DFT results

Task: estimate the r²SCAN result for fcc Cu Σ3(112)[1-10] symmetrical tilt grain boundary with In solute (substituting on the most compressed Cu site, one solute atom per 0.63 nm²) (remark: this method missed its lab check).
Answer: E<sub>seg</sub> relative to a substitutional site in bulk Cu (negative if bound) 0.26 eV